1. amorphous Ga2O3, Ga atom (neighbours O at 1.93, 1.94, 1.98, 2.03 and 2.12 Å; nearest metal Ga at 2.99 Å; 4.5 Å from the defect) at an O vacancy (charge +1; the missing O was bonded to 3 Ga; nearest metals Ga at 1.7 Å, Ga at 1.9 Å, Ga at 2.1 Å, Ga at 3.0 Å and Ga at 3.5 Å): HSE06 on r²SCAN geometries (remark: a learned potential made the glass; this form is never the stable one in HSE06) s-projected atomic spin population (PAW sphere) 0.004 electrons, p-electron spin moment of the atom within its PAW sphere 0.005 electrons, d-orbital spin population in the atom's PAW sphere 0.001 electrons